Simulation summary

| Crystal | Case | Method | Remark | Result |
|---|---|---|---|---|
| the gas-phase dissociative electron attachment e⁻ + P(OH)(OiPr)2 → P(OH)(OiPr)⁻ (as loosely held pieces) + OiPr | - | B2GP-PLYP-D3(BJ)//ωB97X-D3(BJ) | not checked against measurements; a ground state's spin is unsure | thermochemical threshold energy at 0 K 3.43 eV |
| sinoite (disilicon dinitride oxide) | Ni dopant on a Si site, net spin 3 μB at charge -1 and 2 μB at charge -2 | HISS | such values missed their lab check | emission width at 0 K (electron capture at charge -1) 0.58 eV; emission width at 0 K (hole capture at charge -2) 0.59 eV |